{"compound": "tetragonal Hg4SeTe3", "space_group": "P-4m2", "method": "DFT-r2SCAN", "remark": "without LO-TO splitting", "top optical phonon [cm-1]": 147}
{"compound": "tetragonal YPt2InP", "space_group": "P4/nmm", "method": "DFT-PBEsol", "volume [Å³/atom]": 19.1}
{"compound": "trigonal GeSi5", "space_group": "P3m1", "method": "DFT-PBE", "volume [Å³/atom]": 20.9}
{"compound": "GeSe (germanium(II) selenide)", "system": "two-dimensional structure, in-plane strain: +1.5%, biaxial", "method": "PET-OMAD-S (machine-learned potential)", "remark": "without LO-TO splitting", "top optical phonon [cm-1]": 234}
{"compound": "cubic Al3Co", "space_group": "Pm-3m", "method": "DFT-PBEsol", "density of states within about 0.2 eV of the Fermi level [states/eV per atom]": 0.367, "shear modulus (Hill average) [GPa]": 65.92, "Young's modulus (Hill average) [GPa]": 170.4, "elastic constant C11 [GPa]": 215.9, "elastic constant C12 [GPa]": 97.75, "elastic constant C44 [GPa]": 70.92}
{"compound": "trigonal Ti2NbN3", "space_group": "P-3m1", "method": "DFT-PBE", "density of states within about 0.2 eV of the Fermi level [states/eV per atom]": 0.458}
{"compound": "rhombohedral In2PSb", "space_group": "R3m", "method": "DFT-PBE", "elastic constant C44 [GPa]": 20.33}
{"compound": "Be", "space_group": "P63/mmc", "system": "+1.6% biaxial strain in the (0001) plane", "method": "DFT-r2SCAN", "density of states within about 0.2 eV of the Fermi level [states/eV per atom]": 0.066, "mean in-plane stress, positive in tension [GPa]": 5.255}